crystal, space group, functional, energy of mixing from SnAs and YAs in the Fm-3m structure [meV/atom]
cubic YSn3As4, "Pm-3m, cubic", r2SCAN, 65.10